First-principles data

AlCu (#166) by r2SCAN => D(E) averaged from about 0.2 eV below to about 0.2 eV above EF 0.313 states/eV per atom
AgAl(11-20) (#166), 8.9 Å thin film by PBE => D(E) averaged from about 0.2 eV below to about 0.2 eV above EF 0.416 states/eV per atom
LiRhAl2(110) (#225), 8.5 Å thin film by PBEsol => D(E) averaged from about 0.2 eV below to about 0.2 eV above EF 0.439 states/eV per atom
1T-platinum ditelluride(10-10), 14.0 Å thin film by PBEsol => D(E) averaged from about 0.2 eV below to about 0.2 eV above EF 0.400 states/eV per atom